{"compound": "In3BiSe", "space_group": "P21/m", "system": "(001) surface, 9.6 Å film", "method": "DFT (LDA)", "remark": "doubtful: it includes the strain energy of another functional's geometry", "γ_surf [J m-2]": 0.4}
{"compound": "monoclinic KAuCl2", "space_group": "C2/m", "system": "(0 1 0) face, 14.8-Å-thick slab", "method": "HISS", "remark": "doubtful: it includes the strain energy of another functional's geometry", "γ_surf [J m-2]": 0.1}
{"compound": "Ti2TaZn6", "space_group": "P6/mmm", "system": "(10-10) surface, 18.9 Å film", "method": "r2SCAN+SOC", "γ_surf [J m-2]": 1.8}
{"compound": "Ni6SbTe2", "space_group": "I4mm", "system": "(100) surface, 7.5 Å film", "method": "HSE12", "remark": "doubtful: it includes the strain energy of another functional's geometry", "γ_surf [J m-2]": 1.1}
{"compound": "Mg7Zn2Al2", "space_group": "C2/m", "system": "(010) surface, 8.2 Å film", "method": "DFT (PBEsol)", "γ_surf [J m-2]": 0.9}
{"compound": "trigonal CoCuSn2", "space_group": "P-3m1", "system": "(10-10) face, 10.3-Å-thick slab", "method": "DFT (r2SCAN)", "γ_surf [J m-2]": 1.2}
{"compound": "hexagonal CaAuAs", "space_group": "P6_3mc", "system": "(11-20) face, 11.0-Å-thick slab", "method": "DFT (r2SCAN)", "remark": "doubtful", "γ_surf [J m-2]": 0.7}
{"compound": "Sc6Ru5Co", "space_group": "Immm", "system": "(001) surface, 6.7 Å film", "method": "DFT (r2SCAN)", "γ_surf [J m-2]": 2.1}